DFT results

Q³ α-cristobalite SiO2(101) surface (4.9 SiOH nm⁻²), band of the Si-O stretch of O bonded to Hf and Si (mixed with the Hf-O stretch of O bonded to Hf and Si; one mode per cell) at the reacting site before the step O-HfCl2(OH)* + H2O → O-HfCl(OH)2* + HCl (earlier: HfCl4 binds at O-H and loses Cl as HCl, then H2O replaces the grafted group's Cl with OH, releasing HCl), lateral cell size 1.6 nm² by r2SCAN+rVV10 (remark: not checked against measurements) => IR intensity per cell with the field normal to the surface 160 km/mol